r²SCAN+rVV10 with HSE06 band edges run on R-3m SrCN2(01-12) on Cm ScAl3N4(010) [wurtzite (11-20)] finished: ΔEv (SrCN2 relative to ScAl3N4) = -0.0587 eV, ΔEc (SrCN2 relative to ScAl3N4) = -0.690 eV
r²SCAN+rVV10 with HSE06 band edges run on Pm-3m SrZrO3(110) on Fd-3m ZnGa2O4(110), fit 2 finished: ΔEv (SrZrO3 relative to ZnGa2O4) = 0.271 eV, ΔEc (SrZrO3 relative to ZnGa2O4) = 0.701 eV
r²SCAN+rVV10 with HSE06 band edges run on Pca21 HfO2(100) on C2/c Ta2O5(111), fit 2 finished: ΔEv (HfO2 relative to Ta2O5) = -0.198 eV, ΔEc (HfO2 relative to Ta2O5) = 1.16 eV
r²SCAN+rVV10 with HSE06 band edges run on titanium trisulfide (001) covered by AlGaN2 (100) [wurtzite (11-20)] finished: ΔEv (AlGaN2 relative to TiS3) = -0.374 eV, ΔEc (AlGaN2 relative to TiS3) = 2.93 eV
r²SCAN+rVV10 with HSE06 band edges run on hafnium diselenide (0001) covered by indium phosphide (110) finished: ΔEv (InP relative to HfSe2) = 0.213 eV, ΔEc (InP relative to HfSe2) = 0.596 eV
r²SCAN+rVV10 with HSE06 band edges run on silver chloride (100) covered by SrP (10-10) finished: ΔEv (SrP relative to AgCl) = 2.19 eV, ΔEc (SrP relative to AgCl) = 0.968 eV
r²SCAN+rVV10 with HSE06 band edges run on I-42m Ag2BaGeS4(100) on F-43m GaAs(111)A, fit 2 finished: ΔEv (Ag2BaGeS4 relative to GaAs) = 0.145 eV, ΔEc (Ag2BaGeS4 relative to GaAs) = 0.465 eV
r²SCAN+rVV10 with HSE06 band edges run on P21/c Bi2O3(010) on R-3m GeSb2Te4(0001) finished: ΔEv (Bi2O3 relative to GeSb2Te4) = -1.29 eV, ΔEc (Bi2O3 relative to GeSb2Te4) = 1.55 eV
r²SCAN+rVV10 with HSE06 band edges run on Bi2Al4O9 (010) covered by tin disulfide (0001) finished: ΔEv (SnS2 relative to Bi2Al4O9) = -0.876 eV, ΔEc (SnS2 relative to Bi2Al4O9) = -2.45 eV
r²SCAN+rVV10 with HSE06 band edges run on trigonal silica (01-11) covered by scandium(III) telluride (001) finished: ΔEv (Sc2Te3 relative to SiO2) = 4.91 eV, ΔEc (Sc2Te3 relative to SiO2) = -2.63 eV
r²SCAN+rVV10 with HSE06 band edges run on holmium oxide (110) covered by cubic cadmium sulfide (110) (remark: 4f levels left out) finished: ΔEv (CdS relative to Ho2O3) = 0.866 eV, ΔEc (CdS relative to Ho2O3) = -2.56 eV
r²SCAN+rVV10 with HSE06 band edges run on arsenic telluride (001) covered by Sr2GeSe4 (010) finished: ΔEv (Sr2GeSe4 relative to As2Te3) = -0.771 eV, ΔEc (Sr2GeSe4 relative to As2Te3) = 1.20 eV
r²SCAN+rVV10 with HSE06 band edges run on tin dioxide (110) covered by cubic lanthanum aluminate (110), lattice match 2 finished: ΔEv (LaAlO3 relative to SnO2) = 0.137 eV, ΔEc (LaAlO3 relative to SnO2) = 2.15 eV
r²SCAN+rVV10 with HSE06 band edges run on gallium arsenide (110) covered by gallium phosphide (110) finished: ΔEv (GaP relative to GaAs) = -0.592 eV, ΔEc (GaP relative to GaAs) = 0.315 eV
r²SCAN+rVV10 with HSE06 band edges run on rubidium chloride (100) covered by rubidium hydride (100) finished: ΔEv (RbH relative to RbCl) = 3.11 eV, ΔEc (RbH relative to RbCl) = 0.719 eV
r²SCAN+rVV10 with HSE06 band edges run on CuRhO2 (01-12) covered by titanium dioxide (100) [P4_2/mnm] finished: ΔEv (TiO2 relative to CuRhO2) = -1.60 eV, ΔEc (TiO2 relative to CuRhO2) = -0.518 eV